Compound & Symmetry & Theory & Remark & Result \\
\hline
10^17.8 cm⁻³ Al-doped 4H-SiC from growth at 1200 °C and anion share 1 & - & our DFT code (r2SCAN) & an upper limit & compensating charge density (log10 of the value in cm⁻³) 12 \\
HO–Si(O)–S–Si(O)(O)–NH$_{2}$ surface dimer at a strain of +2% & - & VASP (PBE, half hole) & - & O 1s CLS -0.35 eV; Si 2p XPS shift of the right-hand atom 2.63 eV \\
TlTcO$_{4}$Cl$_{2}$ & No. 42 & r2SCAN+rVV10 & - & volumetric mass density 4.21 g cm⁻³; atomisation energy per atom 4.03 eV atom⁻¹ \\
ScTaN$_{2}$ & No. 194 & GGA-PBE & - & volume per atom 10.8 A^3/atom \\